Computed values

Q: What does PBEsol on HSE06 geometries give for a Si dangling bond (backed by two Si and one O) with added F (charge 0; 0.1 Å into the amorphous SiO2 from the Si/SiO2 interface at the channel's upper face; nearest its centre are Si at 0.8 Å, F at 0.8 Å and O at 2.0 Å) in a stack of La-incorporated HfO2/SiO2 on Si(001) (remark: atoms' shifts narrowly missed their lab check; one small model of the interface)?
A: The initial-state Si 2p XPS shift produced by the defect at a single atomic site 0.8 Å from its center is 0.64 eV, the initial-state O 1s XPS shift produced by the defect at a single atomic site 2.0 Å from its center is 0.14 eV, the change in Si 2p binding energy on introducing the defect (initial-state model, 2-atom average at 2.7 Å from the defect centre) is -0.01 eV, the initial-state O 1s XPS shift produced by the defect at a single atomic site 3.3 Å from its center is -0.06 eV, the initial-state O 1s XPS shift produced by the defect at a single atomic site 3.6 Å from its center is -0.07 eV and the initial-state Si 2p XPS shift produced by the defect at a single atomic site 3.7 Å from its center is 0.08 eV.

Task: estimate the r²SCAN+rVV10 result for a loss peak (mostly the N-H stretch of hydrogen-bonded NH2 bonded to Si; the lower in wavenumber of 2 such) in the infrared difference spectrum (after less before, reacting groups only, field normal to the surface, 20 cm-1 line width) of the step N-H* + N-Hf(NH2)3* → (N)2Hf(NH2)2* + NH3 (earlier: HfCl4 binds at N-H and loses Cl as HCl, then NH3 replaces the grafted group's Cl with NH2, releasing HCl (three times)) on β-Si3N4(0001) with 6.0 NH2/nm² and 6.0 NH/nm² (supercell cross-section 1.5 nm²) (remark: such values missed their lab check in r2SCAN+rVV10; the product may have lower forms).
Answer: harm. freq. 3229 cm-1

Task: estimate the LDA result for antipolar orthorhombic HfO2 (space group Pbca) in which scandium substitutes for 3.12% of the cations and hydrogen for 1.56% of the anions (fully relaxed Hf31ScO63H supercell, one special quasi-random structure) (remark: not checked against measurements).
Answer: E − E_Pca2_1 -17.1 meV per formula unit

Q: What does r²SCAN+rVV10//rev-vdW-DF2 give for H loss from SiH2Cl2* to give SiHCl2* and H* on the Si-terminated (112) facet of tetragonal-phase WSi2 already carrying 14.5 O adatoms per nm² (cell cross-section 1.24 nm^2) (remark: not checked against measurements; the surface itself rearranges; it may split as it lands; the layer rearranges into a higher form than its reference, and a lower one may exist; an adsorbed state may be short-lived; the layer rearranges into a lower form than its reference; the layer has a lower arrangement that the search missed; may include a further rebuilding of the surface)?
A: The reaction energy at infinite separation of the adsorbed species is 0.55 eV.

Task: estimate the DD-r²SCAN result for La on Zr's site in HfZrO4 (Pc) (net spin 3 μB at charge +2 and 2 μB at charge +1) (remark: the same atoms are lower as another defect; the spin is unsure; the host itself traps this carrier about as well).
Answer: double donor level (+2/+1) above E_v 0.86 eV and double donor level (+2/+1) below E_c 5.47 eV

Q: What does HSE06 on r²SCAN+rVV10 geometries give for wurtzite ZnO alloyed with Li and Al at 25% and 25% of the cation sites, respectively (σ = 0, Zn24Li12Al12O48 SQS (one configuration), lowest path found for P reversal of 48 f.u., no constraint on the path) (remark: not checked against measurements)?
A: The transition-state energy for polarization switching, relative to the initial polar state is 30.3 meV per formula unit.

Task: estimate the PBEsol ΔSCF on r²SCAN+rVV10 geometries result for a Si atom (in SiH2; bonded to 2 H, and to 3 Cu of the surface) of the adsorbed product of the step SiH3* → SiH2* + H* (earlier: SiH4 dissociates at its bond to H) on adsorbate-free Cu (111) facet (adsorbed at a surface density of 1.14 × 10¹⁴ per cm²) (remark: not checked against measurements; the product may have lower forms).
Answer: shift in Si 2p3/2 core ionisation energy (binding energy plus adsorbate-free surface work function) relative to silicon attached to 4 H in SiH4 gas -2.83 eV

Q: What does G0W0@ωB97X-D3(BJ)//ωB97X-D3(BJ) give for gaseous BCl3(NMe3) (name: trichloro(trimethylamine)boron)?
A: The IE of occupied level 1, numbered from the top with degenerate levels merged is 10.4 eV, the IE of occupied level 2, numbered from the top with degenerate levels merged is 10.7 eV, the IE of occupied level 3, numbered from the top with degenerate levels merged is 11.4 eV, the IE of occupied level 4, numbered from the top with degenerate levels merged is 11.5 eV, the IE of occupied level 5, numbered from the top with degenerate levels merged is 13.5 eV and the IE of occupied level 6, numbered from the top with degenerate levels merged is 13.6 eV.